Within HSE06-D3//r2SCAN+rVV10, SiMe3(NMe2) adsorbed on GaAs(100)-(2×2), ending in As dimers with one H each (coverage 0.78 per nm², reacted: SiC5H16N (with H from the surface, unbound)) (remark: not checked against measurements; other products may be lower) is found to have a ΔE_ads, reactive, from the gas phase (exothermic < 0) of -0.94 eV. Within RPBE-D3//r2SCAN+rVV10, H2Se adsorbed on bare monoclinic HfO2(-111) (coverage 0.76 per nm², reacted: split into SeH (on Hf) and H (on O), 1 Se-H bond opened) (remark: not checked against measurements; other products may be lower) is found to have a ΔE_ads, reactive, from the gas phase (exothermic < 0) of -1.54 eV. BuSH adsorbed on bare monoclinic ZrO2(-111) (coverage 0.75 per nm², reacted: split into C4H9S (on Zr) and H (on O), 1 S-H bond opened) was studied in RPBE-D3//r2SCAN+rVV10 (remark: not checked against measurements; other products may be lower), where its ΔE_ads, reactive, from the gas phase (exothermic < 0) equals -1.33 eV. B₂H₆ on the bare (10-10) surface of wurtzite ZnO (coverage 0.75 per nm², reacted: 1 of its B on 1 O, 1 of its H on 1 Zn, 1 of its B on 1 Zn, rearranged, and in the adsorbate 1 B-H bond opened) was studied in HSE06-D3//r2SCAN+rVV10 (remark: not checked against measurements; other products may be lower), where its ΔE_ads, reactive, from the gas phase (exothermic < 0) equals -1.82 eV. BCl3 adsorbed on GaN(10-10), with one F on each top Ga and one H on each top N (coverage 1.01 per nm², reacted: split into BFCl2 (with F from the surface, unbound) and Cl (on Ga), 1 B-Cl bond opened) was studied in r2SCAN+rVV10 (remark: not checked against measurements; other products may be lower), where its ΔE_ads, reactive, from the gas phase (exothermic < 0) equals -1.45 eV. AsH3 adsorbed on bare TiN(111), ending in Ti (coverage 1.08 per nm², reacted: split into As (on Ti) and 3 × H (on Ti), 3 As-H bonds opened) was studied in r2SCAN+rVV10 (remark: this method missed its lab check; the slab's magnetism is unchecked; the slab's magnetism is probably much exaggerated; other products may be lower), where its ΔE_ads, reactive, from the gas phase (exothermic < 0) equals -7.10 eV. Within ωB97M-V//r2SCAN+rVV10, NH₂ adsorbed on α-cristobalite SiO₂(101) with 4.9 OCH₃ per nm² (coverage 0.61 per nm², reacted: split into CH4N (with CH3 from the surface, unbound) and H (on O), 1 N-H bond opened) (remark: not checked against measurements; other products may be lower) is found to have a ΔE_ads, reactive, from the gas phase (exothermic < 0) of -1.01 eV. Within r2SCAN+rVV10, HBr on the clean SrO-terminated tetragonal SrTiO₃(001) surface (coverage 0.83 per nm², reacted: split into Br (on Sr) and H (on O), 1 Br-H bond opened) (remark: not checked against measurements; the real surface's reconstruction is left out; other products may be lower) is found to have a ΔE_ads, reactive, from the gas phase (exothermic < 0) of -2.87 eV. Within RPBE-D3//r2SCAN+rVV10, ClF₃ on the 2×1 Ge(100) surface, each dimer half OH- and half H-terminated, with the OH ends all on one side of the row (coverage 0.78 per nm², reacted: split into FCl (unbound) and 2 × F (on Ge), 2 Cl-F bonds opened) (remark: not checked against measurements; other products may be lower) is found to have a ΔE_ads, reactive, from the gas phase (exothermic < 0) of -4.72 eV. Within RPBE-D3//r2SCAN+rVV10, SF6 adsorbed on bare Cu2O(111) (coverage 0.81 per nm², reacted: split into SF3 (unbound) and 3 × F (on Cu), 3 S-F bonds opened) (remark: not checked against measurements; other products may be lower) is found to have a ΔE_ads, reactive, from the gas phase (exothermic < 0) of -2.53 eV. MoO₂Cl₂ on an otherwise clean Cu(110) surface (coverage 0.93 per nm², reacted: split into MoO2Cl (on Cu) and Cl (on Cu), 1 Mo-Cl bond opened) was studied in rev-vdW-DF2 (remark: the same calculation in r2SCAN+rVV10 missed its lab check; other products may be lower), where its ΔE_ads, reactive, from the gas phase (exothermic < 0) equals -2.31 eV. SiHCl₃ precursor or reactant on an unpassivated β-Si₃N₄(0001) surface (coverage 0.67 per nm², reacted: split into SiHCl2 (on N and Si) and Cl (on Si), 1 Si-Cl bond opened) was studied in rev-vdW-DF2//r2SCAN+rVV10 (remark: not checked against measurements; the surface is metastable, as it has a lower form; other products may be lower), where its ΔE_ads, reactive, from the gas phase (exothermic < 0) equals -3.63 eV. Within RPBE-D3//r2SCAN+rVV10, Cl₂ on pristine cubic (bixbyite) In₂O₃(111) (coverage 0.56 per nm², reacted: split into Cl (on O) and Cl (on In), 1 Cl-Cl bond opened) (remark: not checked against measurements; other products may be lower) is found to have a ΔE_ads, reactive, from the gas phase (exothermic < 0) of -1.60 eV. GeH₄ on an otherwise clean Pd(111) surface (coverage 0.95 per nm², reacted: split into GeH (on Pd) and 3 × H (on Pd), 3 Ge-H bonds opened) was studied in vdW-DF2 (remark: the same calculation in r2SCAN+rVV10 missed its lab check), where its ΔE_ads, reactive, from the gas phase (exothermic < 0) equals -2.26 eV. trisilylamine adsorbed on bare bixbyite Y2O3(111) (coverage 0.52 per nm², reacted: split into Si2NH6 (on Y) and SiH3 (on O), 1 Si-N bond opened) was studied in RPBE-D3//r2SCAN+rVV10 (remark: not checked against measurements; other products may be lower), where its ΔE_ads, reactive, from the gas phase (exothermic < 0) equals -2.27 eV.